{"formula": "Y2Ni12Ge7", "sg": "P-6, No. 174", "xc": "r2SCAN", "density [g/cm³]": 8.16, "energy above competing phases [meV/atom]": 9, "cohesive energy [eV/atom]": 4.82, "states at Fermi level [per eV per atom]": 0.44}
{"formula": "AgGaAl4S8", "sg": "P-42m, No. 111", "xc": "r2SCAN", "density [g/cm³]": 2.96, "energy above competing phases [meV/atom]": 16, "cohesive energy [eV/atom]": 4.18}
{"formula": "BaSe3", "sg": "P-42_1m, No. 113", "xc": "r2SCAN+rVV10", "density [g/cm³]": 5.51, "energy above competing phases [meV/atom]": -43, "cohesive energy [eV/atom]": 3.85, "measured": "density = 5.52 g/cm³ (BaS3 type, X-ray powder diffraction)"}
{"formula": "YPb3", "sg": "Pm-3m, No. 221", "xc": "r2SCAN", "density [g/cm³]": 10.28, "cohesive energy [eV/atom]": 3.51, "states at Fermi level [per eV per atom]": 0.656}
{"formula": "CaRu2B2", "sg": "Fddd", "case": "no spin", "xc": "r2SCAN", "density [g/cm³]": 6.06, "cohesive energy [eV/atom]": 5.80, "states at Fermi level [per eV per atom]": 0.51}
{"formula": "LiAsO3", "sg": "R3c, No. 161", "xc": "r2SCAN", "density [g/cm³]": 5.07, "energy above competing phases [meV/atom]": 146, "cohesive energy [eV/atom]": 4.16, "measured": "LiAsO3 (C2/c): density = 3.66 g/cm³ (single crystal, pycnometry)"}
{"formula": "Li5Ni3N3", "sg": "P-62m, No. 189", "xc": "r2SCAN", "density [g/cm³]": 3.36, "energy above competing phases [meV/atom]": -36, "cohesive energy [eV/atom]": 3.70, "states at Fermi level [per eV per atom]": 0.30}
{"formula": "Ba2TiOF6", "sg": "Cc", "xc": "r2SCAN", "density [g/cm³]": 4.82, "cohesive energy [eV/atom]": 5.62}